[MS2] ScBiO4 (space group C2/c): calculated bandgap energy = 1.39 eV